DFT (r2SCAN) run on triclinic dimagnesium diborate finished: formation energy = -2.85 eV per atom
DFT (r2SCAN) run on CoBe in Pm-3m finished: formation energy = -0.17 eV per atom
DFT (r2SCAN) run on PdPt₂Si in I4/mcm finished: formation energy = -0.52 eV per atom
DFT (r2SCAN) run on ZnPt₃ in P2/m finished: formation energy = -0.34 eV per atom
DFT (r2SCAN) run on ZrTiSi3Sb in Cmcm finished: formation energy = -0.57 eV per atom
r²SCAN+rVV10 run on NaNiGe in P4/nmm finished: formation energy = -0.21 eV per atom
DFT (r2SCAN) run on Nd3CuAl5 in P2/m, no spin finished: formation energy = -0.48 eV per atom
DFT (r2SCAN) run on Ra3LaCoO6 in R-3c finished: formation energy = -2.56 eV per atom
r²SCAN+rVV10 run on Cs2ZnS2 in Ibam finished: formation energy = -1.29 eV per atom
DFT (PBEsol) run on GaZnLa in P6₃/mmc finished: formation energy = -0.52 eV per atom
r²SCAN+D4 run on IrSbTe in P2₁3 finished: formation energy = -0.49 eV per atom
r²SCAN+rVV10 run on ordered Na₂Mg₀.₅Hg₀.₅F₄ in P1̄ finished: formation energy = -2.85 eV per atom
DFT (r2SCAN) run on Au₂Ac₃Si₂ in Imm2 finished: formation energy = -0.79 eV per atom
HSE06+D3 run on chalcopyrite cadmium germanium diarsenide finished: formation energy = -0.09 eV per atom; vs observed: formation enthalpy -64.8 kJ/mol, or -0.168 eV/atom
DFT (r2SCAN) run on Cd₅Hg₂Cu₄S₉ in C2 finished: formation energy = -0.49 eV per atom
DFT (r2SCAN) run on Bi2O2S in Pnnm finished: formation energy = -1.04 eV per atom
r²SCAN+rVV10 run on Ga₂PtIrBa₂ in P2₁ finished: formation energy = -0.70 eV per atom
DFT (r2SCAN) run on NbZrN₂ in R3̄m finished: formation energy = -1.54 eV per atom
DFT (r2SCAN) run on SnCoY in Pnma, spin polarization neglected finished: formation energy = -0.42 eV per atom
DFT (PBEsol) run on ordered TmNi₂In₀.₅Ga₀.₅ in Pmm2 finished: formation energy = -0.54 eV per atom
DFT (r2SCAN) run on SnPt₄RhP in P4/mmm finished: formation energy = -0.46 eV per atom
r²SCAN+rVV10 run on AgSe₃I in Pmna finished: formation energy = -0.12 eV per atom
hybrid DFT (HSE06) run on B3 beryllium monosulfide finished: formation energy = -1.20 eV per atom; vs observed: formation enthalpy -56.1 kcal/mol (298 K)
r²SCAN+rVV10 run on InPb₂Br₅ in I4/mcm finished: formation energy = -0.98 eV per atom